{"formula": "H-covered diamond(111)", "case": "neutral As atom on C's site, 0.88 nm² cell", "xc": "RPBE//r2SCAN+rVV10", "remark": "r2SCAN+rVV10 missed its lab check; a carrier lies partly on the slab's underside; includes a rearrangement of the surface; its electronic state is in doubt; other bonds change too", "segregation energy from the eighth atomic layer to the top atomic layer (negative if favourable) [eV]": -3.77}
{"formula": "(111) face of germanium capped with hydrogen atoms", "case": "neutral In atom on Ge's site, surface cell area 1.25 nm²", "xc": "r2SCAN+rVV10", "remark": "this method missed its lab check", "segregation energy from the eighth atomic layer to the top atomic layer (negative if favourable) [eV]": 0.10, "energy of the substituent in layer 2 relative to layer 8 (negative if favourable) [eV]": -0.02, "ΔE_seg from layer 8 to layer 3 (negative values favour segregation) [eV]": -0.07, "layer-8-to-layer-4 segregation energy, negative if favored [eV]": 0.01, "surface segregation energy from layer 8 with the site's H removed to ½ H₂ in the gas phase (negative if favorable) [eV]": 0.11}
{"formula": "clean GaAs(001)-c(4×4)β surface", "case": "neutral Se atom on As's site, surface cell area 1.28 nm²", "xc": "rev-vdW-DF2//r2SCAN+rVV10", "remark": "r2SCAN+rVV10 missed its lab check; may include the trapping of the dopant's carrier", "segregation energy from the eighth atomic layer to the top atomic layer (negative if favourable) [eV]": -0.01, "layer-8-to-layer-4 segregation energy, negative if favored [eV]": -0.46, "segregation energy from the eighth atomic layer to the sixth atomic layer (negative if favourable) [eV]": -0.13}
{"formula": "clean GaAs(001)-c(4×4)β, strained by +3.0% in its plane", "case": "neutral P atom on As's site, surface cell area 1.35 nm²", "xc": "ωB97M-V//r2SCAN+rVV10", "remark": "r2SCAN+rVV10 missed its lab check", "segregation energy from the eighth atomic layer to the top atomic layer (negative if favourable) [eV]": 0.33, "segregation energy from the eighth atomic layer to the second atomic layer (a fourfold site next to two anions) (negative if favourable) [eV]": 0.08, "segregation energy from the eighth atomic layer to the second atomic layer (a threefold site next to one anion) (negative if favourable) [eV]": 0.22, "layer-8-to-layer-4 segregation energy, negative if favored [eV]": -0.11, "segregation energy from the eighth atomic layer to the sixth atomic layer (negative if favourable) [eV]": 0.01}